DFT results

interstitially incorporated Ag in amorphous Ir₄₅Ta₅₅ (inserted into the largest voids, then relaxed, average over sites) was studied in RPBE on r2SCAN geometries (remark: the same calculation in r2SCAN missed its lab check; a learned potential made the glass; other atoms move most in some hops; single hops understate the barrier to diffusion), where its lowest single-hop migration barrier equals 2.12 eV.

Within PBEsol on r2SCAN geometries, interstitially incorporated Zr in amorphous ZrB₂ (inserted into the largest voids, then relaxed, average over sites) (remark: the same calculation in r2SCAN missed its lab check; a learned potential made the glass; the glass settled further at some sites; single hops understate the barrier to diffusion) is found to have a lowest single-hop migration barrier of 2.49 eV and a saddle-point solution energy of the lowest-barrier hop vs. bulk Zr of 2.92 eV.

Within PBEsol on r2SCAN geometries, interstitially incorporated Na in amorphous Ti₃₈B₂₅N₃₇ (inserted into the largest voids, then relaxed, average over sites) (remark: the same calculation in r2SCAN missed its lab check; a learned potential made the glass; other atoms move most in some hops; single hops understate the barrier to diffusion) is found to have a lowest single-hop migration barrier of 1.97 eV and a saddle-point solution energy of the lowest-barrier hop vs. bulk Na of 2.48 eV.

an extra Li atom in amorphous WSi2 (relaxed from the largest voids, mean over sites) was studied in PBEsol on r2SCAN geometries (remark: the same calculation in r2SCAN missed its lab check; a learned potential made the glass; single hops understate the barrier to diffusion), where its lowest single-hop migration barrier equals 1.18 eV and its saddle-point solution energy of the lowest-barrier hop vs. bulk Li equals 0.70 eV.

Within RPBE on r2SCAN geometries, interstitially incorporated Au in amorphous Ta₄N (inserted into the largest voids, then relaxed, average over sites) (remark: the same calculation in r2SCAN missed its lab check; a learned potential made the glass; other atoms move most in some hops; some hops don't start from their lowest state; single hops understate the barrier to diffusion) is found to have a lowest single-hop migration barrier of 2.13 eV and a saddle-point solution energy of the lowest-barrier hop vs. bulk Au of 1.81 eV.

Within PBEsol on r2SCAN geometries, interstitially incorporated Zn in amorphous Ta₅₀N₃₂O₁₈ (inserted into the largest voids, then relaxed, average over sites) (remark: the same calculation in r2SCAN missed its lab check; a learned potential made the glass; the glass settled further at some sites; single hops understate the barrier to diffusion) is found to have a lowest single-hop migration barrier of 0.82 eV and a saddle-point solution energy of the lowest-barrier hop vs. bulk Zn of 1.75 eV.

interstitially incorporated Zn in amorphous Ti₄₂Si₈N₅₀ (inserted into the largest voids, then relaxed, average over sites) was studied in DFT (r2SCAN) (remark: this method missed its lab check; a learned potential made the glass; the glass settled further at some sites; other atoms move most in some hops; some hops don't start from their lowest state; single hops understate the barrier to diffusion), where its lowest single-hop migration barrier equals 1.89 eV and its saddle-point solution energy of the lowest-barrier hop vs. bulk Zn equals 2.49 eV.

Within DFT (r2SCAN), interstitially incorporated In in amorphous Ir₄₅Ta₅₅ (inserted into the largest voids, then relaxed, average over sites) (remark: this method missed its lab check; a learned potential made the glass; single hops understate the barrier to diffusion) is found to have a lowest single-hop migration barrier of 1.65 eV.

an extra Re atom in amorphous W2C (relaxed from the largest voids, mean over sites) was studied in PBEsol on r2SCAN geometries (remark: the same calculation in r2SCAN missed its lab check; a learned potential made the glass; the glass settled further at some sites; other atoms move most in some hops; single hops understate the barrier to diffusion), where its lowest single-hop migration barrier equals 2.36 eV.

interstitially incorporated Re in amorphous Ta₅₀C₂₅N₂₅ (inserted into the largest voids, then relaxed, average over sites) was studied in PBEsol on r2SCAN geometries (remark: the same calculation in r2SCAN missed its lab check; a learned potential made the glass; a lower path may be missing; the glass settled further at some sites; single hops understate the barrier to diffusion), where its lowest single-hop migration barrier equals 2.28 eV and its saddle-point solution energy of the lowest-barrier hop vs. bulk Re equals 2.67 eV.

Within PBEsol on r2SCAN geometries, interstitially incorporated Pd in amorphous W₆₄B₂₀N₁₆ (inserted into the largest voids, then relaxed, average over sites) (remark: the same calculation in r2SCAN missed its lab check; a learned potential made the glass; other atoms move most in some hops; single hops understate the barrier to diffusion) is found to have a lowest single-hop migration barrier of 1.64 eV and a saddle-point solution energy of the lowest-barrier hop vs. bulk Pd of 2.31 eV.

Within DFT (r2SCAN), interstitially incorporated Zn in amorphous W₆₄B₂₀N₁₆ (inserted into the largest voids, then relaxed, average over sites) (remark: this method missed its lab check; a learned potential made the glass; single hops understate the barrier to diffusion) is found to have a lowest single-hop migration barrier of 2.07 eV and a saddle-point solution energy of the lowest-barrier hop vs. bulk Zn of 3.11 eV.

interstitially incorporated Mg in amorphous Cu₅₀Zr₅₀ (inserted into the largest voids, then relaxed, average over sites) was studied in PBEsol on r2SCAN geometries (remark: the same calculation in r2SCAN missed its lab check; a learned potential made the glass; single hops understate the barrier to diffusion), where its lowest single-hop migration barrier equals 0.67 eV.

Within DFT (r2SCAN), interstitially incorporated B in amorphous Ru₅₀Zr₅₀ (inserted into the largest voids, then relaxed, average over sites) (remark: this method missed its lab check; a learned potential made the glass; single hops understate the barrier to diffusion) is found to have a lowest single-hop migration barrier of 0.72 eV.

Within RPBE on r2SCAN geometries, interstitially incorporated Ge in amorphous Ta₄N (inserted into the largest voids, then relaxed, average over sites) (remark: the same calculation in r2SCAN missed its lab check; a learned potential made the glass; other atoms move most in some hops; single hops understate the barrier to diffusion) is found to have a lowest single-hop migration barrier of 1.94 eV and a saddle-point solution energy of the lowest-barrier hop vs. bulk Ge of 1.05 eV.

interstitially incorporated In in amorphous Ni₆₀Nb₄₀ (inserted into the largest voids, then relaxed, average over sites) was studied in PBEsol on r2SCAN geometries (remark: the same calculation in r2SCAN missed its lab check; a learned potential made the glass; single hops understate the barrier to diffusion), where its lowest single-hop migration barrier equals 1.48 eV.